Computed values

Q: What does RPBE on rescaled rev-vdW-DF2 geometries give for Ta incorporated at one Si lattice site in the uppermost plane of the Si-terminated (111) facet of C54 TiSi2 (a < b < c setting) (remark: the same calculation in rev-vdW-DF2 missed its lab check on pure metals; the clean surface is partly reconstructed)?
A: The formation energy of substitutional Ta on the Si site (referenced to the elemental solids) is 1.92 eV and the E_segr from a like site at 4.4 Å depth to this site (negative if exothermic) is 0.44 eV.

Task: estimate the r2SCAN+rVV10//rev-vdW-DF2 result for decomposition of surface-bound cyclo[CH(SiH2)CHCHCHCH] to surface cyclopentadienyl and surface SiH2 on NiSi2(111) terminated by Si (remark: not checked against measurements).
Answer: ΔE of reaction with adsorbates at infinite separation 0.48 eV

Task: estimate the harmonic transition-state theory on rev-vdW-DF2 result for the dissociation step *CoH(PF3)2 → *CoH(PF3) + *PF3 on the (110) facet of CoAl terminated by both Al and Co (remark: this method missed its lab check on barriers; a ligand is bound by another atom than usual; the program warned about an electronic state; no saddle, as the path falls straight to the products).
Answer: log10 of the reverse reaction rate per site in s⁻¹ at unit coverages and 300 °C 8.5

Task: estimate the RPBE//rev-vdW-DF2 result for the dissociation step *SiClN(CH3)2 → *N(CH3)2 + *SiCl on the (111) facet of NiSi terminated by both Ni and Si (remark: the surface itself rearranges; the saddle has no imaginary mode on a rigid slab; the barrier may be too low, as DFT didn't follow the whole path).
Answer: E_TS − E_IS, with the adsorbed reactant as initial state 0.28 eV

Q: What does RPBE//rev-vdW-DF2 give for *HCOOH → *COOH + *H on Mo(110) predosed with fluorine to 10.7 atoms nm⁻² (simulation cell of 1.12 nm² in the surface plane) (remark: the layer rearranges into a higher form than its reference, and a lower one may exist; the layer has a lower arrangement that the search missed; the barrier may be too high, as the path starts above the reactants' lowest state)?
A: The E_TS − E_IS, with the adsorbed reactant as initial state is 0.41 eV and the E_a,rev (from separately adsorbed products) is 1.18 eV.

Task: estimate the PBE0-D3(BJ)/SMD//B3LYP-D4 with no outer waters and a literature proton hydration energy result for the aqueous half-reaction [MoOCl(OH)3(H2O)]⁻ + e⁻ ⇌ [MoCl(OH)5]²⁻ (remark: the same calculation in ωB97M-V/SMD missed its lab check; the method's mean absolute error on like measurements is 0.38 V).
Answer: E°_red (vs. SHE) -1.24 V

Task: estimate the PBEsol (partly with r2SCAN force constants) + T-matrix and Boltzmann transport result for Pd_C in diamond (carbon) (1×10²⁰ cm⁻³ of defects in the +2 charge state, neglecting phonon-carrier scattering) (remark: the same calculation in r2SCAN missed its lab check on dopants that give free carriers; from a small supercell, whose images affect the defect strongly).
Answer: lattice thermal conductivity κ_L at 300 K for a boundary mean free path of 20 nm 64.5 W/(m·K), lattice thermal conductivity κ_L at 300 K for a boundary mean free path of 100 nm 178 W/(m·K) and lattice thermal conductivity κ_L at 300 K for a boundary mean free path of 1000 nm 346 W/(m·K)

Q: What does DFT-PBEsol give for Mo at the (11-24)[1-100] symmetric tilt grain boundary in hcp Ru (one solute atom per 0.65 nm²) (remark: the same calculation in r2SCAN missed its lab check)?
A: The ΔE_seg for the most stable segregation site, bulk Ru substitutional reference (negative = attractive) is -0.17 eV.

Task: estimate the DFT-HSE06 result for O interstitial in amorphous In-Ga-O (In:Ga = 1:1) (at a site where it rests at charge 0 as a peroxide ion, with O bonded to Ga at 1.92 Å, In at 2.27 Å, and O bonded to Ga at 1.91 Å, Ga at 2.05 Å, Fermi level at the conduction band minimum, against ½O2) (remark: a learned potential made the glass; not checked against measurements, and a related check on crystals missed; a single hole may be bound too weakly; one site in one model).
Answer: formation energy in charge state -1 0.69 eV

Q: What does DFT-r2SCAN give for a Ga atom (bonded to 4 O; 3.60 Å from the defect) at an O vacancy holding one H (charge -1; as H on metal; the missing O was bonded to 3 Ga; nearest metals Ga at 1.7 Å, Ga at 1.9 Å, Ga at 2.2 Å, Ga at 2.7 Å and Ga at 3.2 Å) in Ga2O3 in the amorphous phase (remark: such values missed their lab check; a learned potential made the glass; metals trap two of the electrons, and in HSE06 such forms are almost never as stable as charge +1)?
A: The C_Q(⁷¹Ga) is 4.1 MHz and the quadrupolar asymmetry parameter η_Q is 0.78.

Q: What does DFT-r2SCAN give for the (32-54) TB in WC-type TaN?
A: The site-to-nucleus distance of the largest interstitial site is 2.14 Å.

Task: estimate the optB88-vdW//rev-vdW-DF2 result for the reaction CH2COH* → CH2CO* + H* on Ir(111) (remark: the same calculation in rev-vdW-DF2 missed its lab check).
Answer: E_TS − E_IS, with the adsorbed reactant as initial state 0.61 eV

Q: What does vdW-DF2 give for MeSO3H adsorbed on TiN(111), with a full layer of NH in the places of the next N (coverage 1.08 per nm², intact) (remark: not checked against measurements; an idealized termination; at best metastable, as a reacted form is lower in r2SCAN+rVV10)?
A: The adsorption energy, defined as E(adsorbate/surface) − E(surface) − E(free adsorbate) is -0.53 eV.

Task: estimate the rev-vdW-DF2 result for subsurface oxygen occupying an interstitial position in Rh(100) (least tightly bound of 6 adsorbed O per cell (10.4 per nm²), incorporated at its most favorable site 2.15 to 4.3 Å into the slab, with the others kept on the surface) (remark: the layer reconstructs the surface, and other reconstructions may be lower).
Answer: largest O-induced displacement of a host atom (all O atoms in the cell combined) 1.50 Å and host-lattice strain energy per cell due to all O atoms 3.42 eV

Q: What does DFT-r2SCAN give for interstitial H in CuAu-I ordered InGaAs2 in P-4m2 (In and Ga in alternate (001) planes (the real alloy is mostly random), charge +1)?
A: The Bader charge of one As atom 3.5 Å from the defect center is -0.69 e, the mean Bader charge on 2 As atoms at 4.1 Å from the defect centre is -0.69 e, the mean Bader charge on 2 In atoms at 4.2 Å from the defect centre is 0.71 e, the mean Bader charge on 2 As atoms at 4.3 Å from the defect centre is -0.69 e and the Bader charge of one Ga atom 4.4 Å from the defect center is 0.69 e.

Q: What does HSE06 on r2SCAN+rVV10 geometries give for a free-standing (011) slab of polar orthorhombic (Pca21) HfO2 with 8 cation layers (polar direction [001], N substituting for lattice O (positive face) and adsorbed H⁺ (negative face), each at 1 per 37 Å² cell) (remark: not checked against measurements; sensitive to the arrangement of H)?
A: The E_vac at the face with positive polarisation charge referenced to E_vac at the face with negative polarisation charge is 0.34 eV.

Task: estimate the DFT-HSE06 result for Au_i in alpha-quartz silica in P3221 (charge +2, spin 1/2, about C2 symmetry, nucleus: Si with 4 O at 1.57 to 1.70 Å, 2.91 Å from the atom with the most spin, mean of 2 alike).
Answer: site spin magnetisation (Voronoi-cell integration) 0.000 electrons and integrated d spin density inside the atomic PAW sphere -0.001 electrons

Q: What does scalar-relativistic r2SCAN give for a two-atom system of uncharged Cr and Br in free space (stationary Br atom bombarded by Cr at the stated lab energy, classical treatment, repulsive wall only, lowest state found) (remark: not checked against measurements)?
A: The nuclear stopping cross section at 165 eV is 310 eV Å², the nuclear stopping cross section at 495 eV is 568 eV Å², the nuclear stopping cross section at 1651 eV is 979 eV Å² and the nuclear stopping cross section at 4952 eV is 1450 eV Å².

Task: estimate the r2SCAN+rVV10 result for bis(acetylacetonato)dicarbonylruthenium adsorbed on AlN(0001) fully covered by NH2 and NH3 in a 3:1 ratio, one per top Al site (lateral cell area: 1.00 nm²) (remark: crowded by its periodic images; the polar slab has an unscreened field).
Answer: Δμ_z of the cell on adsorption, with z along the outward normal and positive meaning positive end outward 0.00 e Å, ΔZPE for adsorption 0.02 eV and entropy change on adsorption (harmonic approximation, 250 °C, 1 bar) -217 J/(mol K)

Task: estimate the HSE06 + a hydrogenic model with r2SCAN's band mass result for Bi_Si in diamond cubic silicon (remark: spin-orbit coupling matters here, and is left out; this method missed its lab check).
Answer: (+1/0) CTL above the VBM 1.11 eV and donor ionization energy (+1/0) 0.03 eV
When Si (Fd-3m) is measured, the defect level below the conduction band is 69 meV (for Bi, donor ground state) and the defect level below the conduction band is 70.6 meV, or 0.0706 eV (for Bi, substitutional donor, +/0).

Q: What does DFT-HSE06 give for Li_In in indium gallium zinc oxide (ZnInGaO4) in R3m?
A: The PL FWHM (300 K, electron capture, initial charge -1) is 0.63 eV.

Task: estimate the DFT-r2SCAN result for Ge-doped InGaZnO4 (R3m, 6.25% of Ga sites, 7.7×10²⁰ cm⁻³) (non-SOC calculation, crystal with distinct Ga and Zn layers, ordered array of charge-neutral dopants, undoped lattice constants from r2SCAN) (remark: not checked against measurements).
Answer: E_F relative to the CB edge 1.004 eV

Q: What does DFT-r2SCAN give for an O atom (bonded to 4 In; 2.69 Å from the defect) at an O vacancy holding two H (charge 0; as two H on metals; the missing O was bonded to 4 In; nearest metals In at 1.8 Å, In at 2.4 Å, In at 2.5 Å, In at 3.1 Å and In at 3.7 Å) in In2O3 in the amorphous phase (remark: not checked against measurements; a learned potential made the glass; with the core hole its sign may differ)?
A: The O 1s BE shift (initial state only) vs. mean O BE of the defect-free film is -0.15 eV and the initial-state ΔBE(O 1s) vs. the same atom without the defect is -0.01 eV.

Q: What does transition-state theory on ωB97M-V//PBE0-D3(BJ) give for the gas-phase reaction PH2(vinyl) → PH + C2H4 (remark: not checked against measurements; spin-contaminated; the products need a change of spin)?
A: The base-10 logarithm of the high-pressure limiting rate constant (in s⁻¹) at 200 °C is -11.3, the base-10 logarithm of the high-pressure limiting rate constant (in s⁻¹) at 300 °C is -7.0 and the base-10 logarithm of the high-pressure limiting rate constant (in s⁻¹) at 400 °C is -3.9.